At the PBEsol level, the point defect B_Si in ordered MgGe0.5Si0.5N2 [#4] (1 in 4) shows a total spin magnetic moment of the cell of 0.999 Bohr magnetons and a maximum atom-resolved spin moment of 0.170 Bohr magnetons.

At the LDA level, the (110) CoFe surface [#221] (15.6 Å film) shows an average nearest-neighbor distance ⟨d_NN⟩ of 2.369 Å, a z_max − z_min of the slab's atomic positions of 13.75 Å and a shortest nearest-neighbor distance of 2.302 Å.

At the vdW-DF-C09 level, the (111) surface of Cu2O [Pn-3m] (7.3 Å film) shows a conduction band minimum below the vacuum level of 4.4 eV. Measurements on Cu2O (Pn-3m) find an electron affinity of 3.1 eV (approximate value).

According to PBE, a (0001)-cut slab of TaGe2 (about 9 Å thick, with Si for the outermost Ge) has a DOS near E_F (about ±0.2 eV) of 0.777 states/eV per atom.

According to WC, the (110) surface of VCo2Al [Fm-3m] (8.0 Å film) (remark: doubtful: it includes the strain energy of another functional's geometry) has a γ_surf of 2.5 J m-2.

At the r²SCAN+D3(BJ) level, cubic CsPbBr3 [Pm-3m] shows a heat of formation of -1.6 eV per atom.

At the PBE level, PbSnSTe [R3m] (remark: doubtful: the gap is so narrow that the bands may be inverted) shows an electron band mass of 0.12 m_0.

According to PBEsol, the point defect V_Cd^0 (6-fold site) in inverse spinel Cd2SnO4 [#74] (28-atom cell, from the pure elements) has a formation energy E_f of 5.0 eV.

At the HSE06@PBE level, monoclinic InGaO3 [#12] shows a computed band gap E_g of 3.1 eV. In the lab, InGaO3 (C2/m) shows a band gap of 3.3 eV (β-Ga2O3 type, approximate).

According to PBE, a 2D sheet of ordered Ta0.5Nb0.5Se0.5S0.5Te has an average nearest-neighbor distance ⟨d_NN⟩ of 2.589 Å, a thickness between the outermost atoms of 4.024 Å, an a-axis length of 6.996 Å, a unit-cell edge length b of 7.043 Å, a mean Se–neighbor distance (3 nearest neighbors) of 2.607 Å and a mean S–neighbor distance (3 nearest neighbors) of 2.448 Å.

According to MACE-MPA-0 (machine-learned potential), ordered PbS0.4Se0.6 [#139] has a heat of formation of -0.6 eV per atom.

At the SCAN level, the point defect N_O (site 3 of 5) in Li2H2SeO5 [#4] (10% N) shows a total spin magnetic moment of the cell of 1 Bohr magnetons and a maximum atom-resolved spin moment of 0.596 Bohr magnetons.

According to PBE+D3(BJ), a 2D sheet of GeP [#12] (2 layers) has an ionization energy of 4.9 eV.

At the r²SCAN level, the (010) CrSb2 surface [#58] (3.4 Å film) (remark: not the ground state) shows a DOS near E_F (about ±0.2 eV) of 0.658 states/eV per atom, a spin polarisation of the electronic states near the Fermi level of 6.91 % and a maximum atom-resolved spin moment of 3.931 Bohr magnetons.

According to r²SCAN, CuAlSnO4 [#74] (remark: doubtful) has a DOS near E_F (about ±0.4 eV) of 0.197 states/eV per atom and a spin polarisation of the electronic states near the Fermi level of -52.32 %.

According to LDA, the (11-20) NiCuAl3 surface [#164] (8.1 Å film) (remark: doubtful) has a DOS near E_F (about ±0.2 eV) of 0.373 states/eV per atom.